Compound & Case & Method & Remark & Nearest-neighbour distance of B [Å] & Nearest-neighbour count of B \\
\hline
excess boron atom in a-WN & energetically preferred site, mean of the cells & r²SCAN & a most stable site has a host atom moved to another place, and a lower one may have been missed; a learned potential made the glass & 1.65 & 6.7 \\